formula, space group, system, functional, remark, result
clean (100) surface of ZrN, -, "etch step *NH + HCl(g) → Cl (on 1 Zr) + *NH-H (HCl splitting its H-Cl bond; once the site has reacted with 1 HCl), periodic surface cell, 1.36 nm² in area", RPBE//r2SCAN+rVV10, not checked against measurements; its electronic state is in doubt, "pre-reaction adsorption energy, negative for a bound state -0.20 eV"
amorphous InGaZnO4 quenched at 3 K/ps, -, "Zn atom (neighbours O at 1.86, 1.87 and 2.05 Å; nearest metal Ga at 2.89 Å; 2.34 Å from the defect) at an O vacancy (charge +1; the missing O was bonded to 1 In, 1 Ga and 2 Zn; nearest metals In at 1.7 Å, Ga at 2.0 Å, Zn at 2.3 Å, Zn at 2.6 Å and Ga at 3.5 Å)", DFT (r2SCAN), not checked against measurements; a learned potential made the glass; the isotropic part lacks core polarization; this form is never the stable one in HSE06, contact hyperfine coupling to the Zn-67 nucleus -3.4 MHz; ⁶⁷Zn hyperfine coupling Axx (smallest-magnitude principal value) -1.1 MHz; intermediate-magnitude principal component of the zinc-67 hyperfine interaction -3.9 MHz; principal value of A(⁶⁷Zn) with the largest magnitude -5.0 MHz
MgO(100) (initially clean) + 0.7 HF(ads) per nm², -, "periodic surface cell, 1.41 nm² in area", r2SCAN+rVV10, -, "mean net atomic charge (Bader) before modification, surface Mg that gains 1 added F neighbours 1.74 e; mean net atomic charge (Bader) after modification, surface Mg with 1 added F neighbours 1.75 e; average backbond length to O before the modification for surface Mg bound to 1 of the added F (intact backbonds only) 2.095 Å; post-modification average Mg–O back-bond distance (unbroken bonds) at surface Mg sites with 1 added F 2.184 Å"
splitting of chemisorbed C2H2 into adsorbed CHC and a hydrogen adatom on Al-terminated θ-CuAl2(001), -, -, harmonic transition-state theory on rev-vdW-DF2, this method missed its lab check on barriers; the surface itself rearranges, "log10(k_rev/s⁻¹) at 300 °C, per site at unit coverages 7.7"
gaseous SnH3, -, name: tin trihydride, ωB97M-V without VV10//ωB97X-D3(BJ), -, μ_tot 0.33 D
"Si(100)-(2×1), with one H on each dimer atom", -, "loss peak (mostly the Si-H stretch of SiH bonded to three Si) in the infrared difference spectrum (after less before, reacting groups only, field normal to the surface, 20 cm-1 line width) of the step Si-H* + SiMe3(NMe2) → Si-SiMe3* + HNMe2, 1.2 nm² cell", r2SCAN+rVV10, "not checked against measurements; this method's intensities are noisy on Si and Ge, and weak ones by twofold or more; the product may have lower forms", "loss of infrared intensity per cell, expressed as that of a single line of equal height 17 km/mol"
Cl-terminated Si0.5Ge0.5(100)-(2×1) (one Cl per dimer atom), -, "reaction Cl* + SiH2Cl2 → H* + SiHCl3, 1.22 nm² of surface per supercell", r2SCAN+rVV10, one random arrangement of the alloy, newly formed H-Ge bond length in the product 1.53 Å
bixbyite In2O3, -, "carbon at the oxygen position, charge +2, C1 symmetry, local vibrational mode: the 2nd highest of 3, mainly a stretch of O-C", DFT (r2SCAN), -, mode kinetic energy fraction on the defect C 0.61; fraction of the mode's kinetic energy on one O atom 1.30 Å from the defect C atom 0.38; tilt of the defect C atom's oscillation direction away from ⟨110⟩ 19 deg
solid Cu(C9H13N2)2 (C9H13N2 has SMILES C(=C1CCC[N-]1)C1=NCCC1), -, "molecular crystal, SG C2/c, 4 f.u./primitive cell", r2SCAN+rVV10//rev-vdW-DF2, the same calculation in rev-vdW-DF2 missed its lab check on differences between like compounds, magnitude of the static lattice energy (vibrations neglected) 147.0 kJ/mol; heat of sublimation at 298 K (approximated as static energy − 2RT) 142.0 kJ/mol
"initially bare Ni(110), after adsorbing 2.9 H per nm²", -, 0.68 nm² cell, r2SCAN+rVV10, its electronic state is in doubt, number of broken back bonds per cell 0.0
elementary step Al(Me-amd)I2* → AlI2* + Me-amd* on the Al/Ni-terminated NiAl (110) facet, -, "Me-amd: N,N'-dimethylacetamidinate", rev-vdW-DF2, this method missed its lab check, "forward barrier Ea,fwd, referenced to the adsorbed reactant 0.38 eV; ETS relative to the gas-phase reactant -1.37 eV"
amorphous In-Ga-Zn-O (In:Ga:Zn = 2:1:2), -, "O atom (neighbours Zn at 1.95 Å (which has 4 O), In at 2.07 Å (6 O), In at 2.12 Å (5 O); 2.42 Å from the defect) at an O vacancy holding two H (charge +1; as two H on metals; the missing O was bonded to 3 In and 1 Zn; nearest metals In at 2.0 Å, Zn at 2.1 Å, In at 2.3 Å, In at 2.5 Å and Zn at 3.6 Å)", HSE06 on r2SCAN geometries, a learned potential made the glass; the structure isn't a minimum in HSE06; this form is never the stable one in HSE06, A_iso(¹⁷O) -21.2 MHz; ¹⁷O hyperfine coupling Axx (smallest-magnitude principal value) 1.0 MHz; intermediate-magnitude principal value of the ¹⁷O hyperfine tensor 1.4 MHz; ¹⁷O hyperfine principal value (largest in magnitude) -66.0 MHz
polar Pca2₁ HfO2 with cation-site Sc and anion-site F fractions of 6.25% and 3.12% respectively, -, "zero stress, single Hf30Sc2O62F2 SQS, single domain, axis 1 ∥ long axis, axis 3 ∥ P (fluorite reference)", DFT (LDA), not checked against measurements, elastic tensor component C11 422 GPa; elastic tensor component C22 409 GPa; elastic tensor component C33 400 GPa; elastic tensor component C23 139 GPa; elastic tensor component C13 131 GPa; elastic tensor component C12 168 GPa
clean (110) surface of RuAl, -, "In atom (bonded to 3 C, and to Al and 2 Ru of the surface) of intact adsorbed InMe3, coverage 1.00 × 10¹⁴ cm⁻²", RPBE ΔSCF on r2SCAN+rVV10 geometries, "not checked against measurements; at best metastable, as a reacted form is lower", "core-level In 3d5/2 binding-energy shift (relative to In bonded to 3 C in gaseous InMe3, after adding the adsorbate-free surface's work function) -2.18 eV"
gas-phase ion-pair process e⁻ + PCl2(SH) → PCl2⁺ + SH⁻ + e⁻, -, -, ωB97M-V//ωB97X-D3(BJ), not checked against measurements, thermodynamic threshold (T = 0 K) 8.89 eV
CH3CHOH on Rh(111) with 6.0 preadsorbed Cl atoms per nm², -, slab area 1.01 × 10⁻¹⁴ cm² per cell, rev-vdW-DF2, -, net Bader charge of the adsorbate 0.03 e; ΔΦ_ads -0.20 eV; highest harmonic wavenumber of the adsorbate 3180 cm^-1
SiO2/Si0.5Ge0.5(001) stack (unstrained substrate), -, "Si atom (bonded to 2 O at 1.62 to 1.65 Å, 1 Si at 2.37 Å and 1 Ge at 2.44 Å; 1.0 Å into the Si0.5Ge0.5 from the interface) in a stack", hybrid DFT (HSE06), one small model of the interface; the alloy is an ordered stand-in, IAO-derived net atomic charge q(Si) in the ground state 1.09 e
gas-phase reaction Ti(N(CH3)2)2Cl2 → Ti(N(CH3)2)2Cl + Cl, -, -, PBE0-D3(BJ), not checked against measurements, reaction enthalpy at 298 K 434.5 kJ/mol; entropy of reaction at 298 K and 1 bar 140 J/(mol K)
beta-Ga2O3, -, "interstitial potassium, in the lowest-energy configuration along its migration path", DFT-PBEsol, a rival form or path lies close; not checked against measurements, "minimum principal component of the elastic dipole tensor, charge state +1, Fermi level at the valence band maximum (positive for expansion) 15.8 eV; middle eigenvalue of the elastic dipole tensor, charge state +1, EF at the valence band maximum (positive for lattice expansion) 19.2 eV; largest elastic dipole eigenvalue at charge +1, Fermi energy at the valence-band maximum (positive if the lattice expands) 30.4 eV"
hydroxylated m-HfO2(001) (7.6 bridging OH/nm²) after adsorption of 1.9 HF/nm², -, "periodic surface cell, 1.05 nm² in area", r2SCAN+rVV10, from a provisional projection, "mean ICOHP per H–O bond, added H with 1 O neighbours -9.21 eV; mean BO(H–O) by ICOBI, added H bonded to 1 O 0.78"
CH3C(C)C(CH)O(a) → CH3C(C)CO(a) + CH(a) on the ruthenium (0001) surface, -, -, optB88-vdW//rev-vdW-DF2, not checked against measurements, "surface reaction energy ΔE, each adsorbate in its own cell -0.59 eV"
clean tantalum (110) surface, -, "ordered monolayer of the thiol C2H6S (R-SH → RS* + ½ H2, R = ethyl), Γ = 4.35 molecules nm⁻², 1/cell", optB88-vdW on rev-vdW-DF2 geometries, this kind of calculation missed its lab check; such changes were mostly too negative; noisy by about 0.05 eV, work function difference (coated minus uncoated) -2.33 eV
SrAg4Sb2, R-3m, r2SCAN structure, HSE06 + Boltzmann transport with a constant mean free path, the same calculation in r2SCAN missed its lab check; the mean Hall coefficient's sign depends on the scattering that is assumed, "normal Hall coefficient at 295 K (low field along a, negative for n-type conduction) -50.0 ×10⁻¹⁰ m³/C; ordinary Hall resistivity per unit field ρH/B at 295 K for weak B along c (negative for electron-like conduction) 49.7 ×10⁻¹⁰ m³/C; direction-averaged ordinary low-field Hall coefficient RH at 295 K (negative for electrons) -16.8 ×10⁻¹⁰ m³/C"
RhAl intermetallic, Pm-3m, "N atoms randomly occupying interstitial sites, c = 11.8/100 per lattice site, no phonons, direction-averaged", r2SCAN + Kubo-Greenwood on PBEsol geometries, "not checked against measurements; a cell changed shape, which a film might not allow; not fully relaxed", residual electrical resistivity 203 uOhm cm; residual resistivity per unit defect concentration 17 μΩ cm per % of sites
non-polar orthorhombic (Pbcn) Hf0.5Zr0.5O2 with Sc on 12.5% of the cation sites and Nb on 12.5% of the cation sites, -, "stress-free, one quasi-random Hf12Zr12Sc4Nb4O64 cell", DFT (LDA), not checked against measurements, minimum pseudocubic lattice parameter 4.892 Å; intermediate edge length of the pseudocubic cell 5.124 Å; longest edge of the pseudocubic cell 5.605 Å
gas-phase reaction Ta(NtBu)(OEt)3 → Ta(NtBu)(OEt)2 + OEt, -, -, a collision-limit estimate on CCSD(T)//PBE0-D3(BJ), not checked against measurements, "maximum possible log10 k∞ at 200 °C, k∞ in s⁻¹ -31.7; maximum possible log10 k∞ at 300 °C, k∞ in s⁻¹ -22.4; maximum possible log10 k∞ at 400 °C, k∞ in s⁻¹ -15.8"
amorphous Ta2O5 with 4.7 OH per nm², -, "reaction C6H6N* + H2O → aniline + OH* at a full inhibitor layer of aniline (bound by aniline + OH* → C6H6N* + H2O; 3.9 per nm²), 1.27 nm² cell", r2SCAN+rVV10, one patch of a glass that a learned potential made; the slab has a lower form, "ZPE correction to the transition-state energy, relative to the separated reactants 0.00 eV"
(101)-oriented alpha-cristobalite SiO2 with 4.9 Q3 Si-OH surface sites per nm², -, "band of the bend of OH bonded to Si (the 2nd highest in wavenumber of 3 such; one mode per cell) at the reacting site after the step O-H* + SiMe2(NMe2)2 → O-SiMe(NMe2)2* + CH4, computational cell 1.6 nm² in area", r2SCAN+rVV10, such values missed their lab check in r2SCAN+rVV10; the product may have lower forms, band position (harmonic approximation) 1030 cm^-1; harmonic frequency ω of the deuterated analog (D for H) 787 cm^-1
TiSi2, Fddd, "Br trapped at a vacancy of Ti, Br next to 4 Ti and 10 Si, one Si atom moved from its own site to a site of Ti", RPBE on rescaled r2SCAN geometries, not checked against measurements, "interstitial Br–vacancy binding energy without zero-point correction (positive = attractive) 2.57 eV; trapping energy of interstitial bromine at the vacancy (positive if trapping is favourable, including r2SCAN zero-point energy) 2.57 eV"
amorphous In-Ga-Zn-O (In:Ga:Zn = 3:1:1), -, "O atom (bonded to 4 In at 2.12 to 2.31 Å), quenched, defect-free, sample ID 3", r2SCAN with semicore states, such values missed their lab check; a learned potential made the glass, NQCC C_Q for ¹⁷O 5.70 MHz
rhombohedral YOF, R-3m, phosphorus at the oxygen position, G0W0 from r2SCAN + r2SCAN relaxation energies, the host's gap may be too narrow; not converged with the cell's size; not checked against measurements, ε(+/−) − Ev 3.86 eV
splitting of SiF3–CH3 (a cluster mimicking low-k organosilica) at the Si–C bond by F⁻ in water, -, "3 extra explicit H2O, [etchant] = 1 M, associative pathway", ωB97M-V/C-PCM//B3LYP-D4, this method missed its lab check, "ΔG of the reactant complex vs. separated reactants (25 °C) 40.7 kJ/mol; Gibbs energy of the first transition state relative to the separated reactants (Si-F forms and Si-O forms, 25 °C) 95.1 kJ/mol; G(adduct intermediate) − G(separated reactants) at 25 °C 11.9 kJ/mol; ΔG(isolated reactants → transition state 2) for Si–C cleavage accompanied by H transfer at 25 °C 116.2 kJ/mol; G_rel of the product complex (25 °C, reference: infinitely separated reactants) -110.9 kJ/mol"